DFT results

Compound	Space group	Case	Method	Remark	Result
bare TiN(100)	-	reaction Ta(NMe2)5 → Ta(NMe2)4* + NMe2* (Ta(NMe2)5 = pentakis(dimethylamido)tantalum), 1.16 nm² cell	optB88-vdW//r2SCAN+rVV10	not checked against measurements	reaction energy with the products still adsorbed and the surface annealed, referenced to the separated reactants -1.63 eV
ferroelectric LiNbO3	R3c	F on O's site	DD-RSH-CAM	a further charge may be stable; this method missed its lab check	highest thermodynamically stable charge state 1 e; lowest stable charge state q 0.00 e
Ag2 cluster adsorbed on monolayer WSe₂	-	no chemical reaction with the support	DFT (PBEsol)	the same calculation in r2SCAN+rVV10 missed its lab check	energy of the heaped or upright form less the flat-lying form 0.00 eV
4H-SiC	P6₃mc	substitutional Au impurity at the C site (Au_C), 4H structure, h site of the C sublattice, defect charge +1, scattering by free carriers omitted, mean over directions	PBEsol (partly with r2SCAN force constants) + T-matrix and Boltzmann transport	the same calculation in r2SCAN missed its lab check on dopants that give free carriers; the defect's scattering is probably a little low; from a small supercell, whose images affect the defect strongly	lattice thermal conductivity κ_L (300 K, 1e17 defects/cm³) 416 W/mK; phonon heat conductivity for 1 × 10¹⁸ defects per cubic centimetre at 300 K 384 W/mK; lattice thermal conductivity at 300 K for a defect concentration of 1 × 10¹⁹ cm⁻³ 253 W/mK; lattice contribution to the thermal conductivity at 300 K with 1 × 10²⁰ defects per cm³ 81.8 W/mK
O vacancy with added 2 H near the interface of HfO2 on Si(001)	-	0.3 Å into the amorphous HfO2 from interface 1, the upper (001) face of Si against HfO2	HSE06 hybrid DFT	one site in one model; one charge is only metastable; this method missed its lab check	defect level (+1/0) above E_V of silicon -0.73 eV
gas-phase ion-pair formation e⁻ + SiH2Et2 → SiH2Et⁻ + C2H5⁺ + e⁻	-	-	PBE0-D3(BJ)//ωB97X-D3(BJ)	not checked against measurements	thermochemical reaction threshold ΔE(0 K) 10.53 eV
bare Pnma-NiSi(010) (shortest cell edge along b)	-	Cl atom (bonded to Si) of intact adsorbed SiHCl3, coverage 0.89 × 10¹⁴ cm⁻²	r2SCAN ΔSCF on r2SCAN+rVV10 geometries	its lab check passed, but had no case like this; the thin slab distorts; the surface is metastable, as it has a lower form; at best metastable, as a reacted form is lower	Cl 2p3/2 core-level binding energy relative to E_F (calibrated against one experimental peak) 199.22 eV
one additional O atom incorporated in an amorphous Ta₃₆Si₁₄N₅₀ matrix	-	in one cell, at the most stable site, with nearby atoms Ta 2.10, Ta 2.12, Ta 2.13, N 2.36, Ta 2.42 Å away	r2SCAN meta-GGA	a learned potential made the glass	O vibrational frequency (frozen host, lowest of three modes) 354 cm^-1; partial-Hessian vibrational frequency (only the O atom displaced, middle of three modes) 521 cm^-1; highest of the three normal-mode frequencies of oxygen in a rigid host 584 cm^-1